Calculated properties

- Ti(NMe2)4 adsorbed on fluorinated anatase TiO2(101), with 5.2 terminal F and 5.2 bridging F per nm², coverage 0.86 per nm², intact: rev-vdW-DF2//r²SCAN+rVV10 (remark: not checked against measurements; the gap nearly closes, so it's sensitive to the cell and method) adsorption energy, defined as E(adsorbate/surface) − E(surface) − E(free adsorbate) -1.46 eV
- amorphous phase of In-Ga-Zn-O with 1:2:1 cation stoichiometry, O atom (neighbours Zn at 1.95 Å (which has 4 O), Ga at 1.95 Å (5 O), Ga at 2.02 Å (5 O), Zn at 2.03 Å (4 O)), defect-free, quenched sample 8: LAK ΔSCF on r²SCAN geometries (remark: not checked against measurements; a learned potential made the glass) O 1s core-level binding energy shift relative to the O average in the defect-free film 0.74 eV
- interstitial O near the interface of Al2O3 on Al0.25Ga0.75N(0001), 0.5 Å into the Al0.25Ga0.75N from interface 1, the Ga face, (0001), of Al0.25Ga0.75N against Al2O3, bonded to 1 Al + 3 Ga at charge +2, bonded to 1 Al + 2 Ga at charge -2: HISS (remark: one site in one model; includes a wider rearrangement of the stack; the defect moves or rebonds away from this site; its depth differs with its charge; the same calculation in HSE06 missed its lab check) (0/-2) charge transition level above the VBM of Al<sub>0.25</sub>Ga<sub>0.75</sub>N 3.78 eV
- zircon-type ZrSiO<sub>4</sub>, oxygen divacancy, charge -3, spin 1/2, about C1 symmetry, nucleus: Zr with 6 O at 2.13 to 2.72 Å and 1 Zr at 3.09 Å, 3.09 Å from the atom with the most spin: r²SCAN on HSE06 geometries (remark: hardly checked against measurements for such a metal; much of the isotropic part may be the PAW potential's error; the isotropic part is numerically unsure by about 3 MHz; the orbital term is left out, and may be large; the isotropic part lacks core polarization; in a test radical the isotropic part was over 25% off the all-electron value) ⁹¹Zr isotropic hyperfine coupling constant -42.2 MHz
- HF<sub>2</sub>⁻-mediated Si–Si scission of SiF<sub>3</sub>-Si(SiH<sub>3</sub>)(GeH<sub>3</sub>)<sub>2</sub> (a cluster representing SiGe) in aqueous medium, 3 further explicit waters, etchant at 1 mol/L, associative path: r²SCAN-D4/SMD//B3LYP-D4 (remark: this method missed its lab check; the change with temperature is unreliable; a lower path may exist) log10 k (Eyring, per bond, k in s⁻¹, 80 °C, 1 M etchant) 8.5
- Ba/Hf co-doped SrTiO<sub>3</sub> perovskite (2 Ba replacing Sr and 2 Hf replacing Ti per 8 f.u.), one quasi-random cell, stress-free, space group Cc: r²SCAN+rVV10 (remark: not checked against measurements) effective co-ordination number of strontium 10.7, largest deviation of Sr from its ideal lattice site 0.16 Å, average bond length d<sub>av</sub> of Ti 1.948 Å, minimum bond length around Ti 1.842 Å, effective co-ordination number of titanium 5.5, largest deviation of Ti from its ideal lattice site 0.16 Å
- Mn substituting for Si at the Σ3 (112)[1-10] symmetric tilt grain boundary of fluorite CoSi<sub>2</sub>, 0.96 solute atoms per nm²: PBEsol + Landauer transport (remark: the same calculation in r2SCAN missed its lab check on pure metals' clean boundaries; what a magnetic solute adds depends strongly on the functional; may not be converged) specific resistance for spin-up electrons 3.27 fΩ m², spin-down channel area-specific resistance 3.63 fΩ m²
- dissociation of adsorbed CH<sub>3</sub>CH(CH<sub>3</sub>)OH into adsorbed CH<sub>3</sub>CH(CH<sub>3</sub>)O and H on Mo(110) with 2.3 preadsorbed Cp ligands per nm², 1.75 nm² cell: optB88-vdW//rev-vdW-DF2 (remark: the same calculation in rev-vdW-DF2 missed its lab check on clean surfaces' barriers; any barrier to entering the layer is left out) transition-state energy relative to the gas-phase reactant -0.65 eV